DFT results

rev-vdW-DF2 run on Ti(HI)NI2 on the N/Ti-terminated (100) surface of TiN (remark: a bond is so stretched that an adsorbate may be little more than its pieces) finished: shortest bond from adsorbate Ti to surface N = 2.00 Å, shortest bond from adsorbate Ti to surface Ti = 2.76 Å, shortest bond from adsorbate I to surface Ti = 3.00 Å, shortest bond from adsorbate N to surface Ti = 1.89 Å, I-H bond length within the adsorbate = 1.65 Å, longest Ti-I bond length within the adsorbate = 2.75 Å